First-principles data

Na3Y3I4Br8 [P2/m] by PBE -> density 2.78 g/cm³, cohesive energy 3.44 eV/atom
double perovskite NbLuCa2O6 by PBE -> density 5.64 g/cm³, energy above competing phases 2 meV/atom, cohesive energy 6.48 eV/atom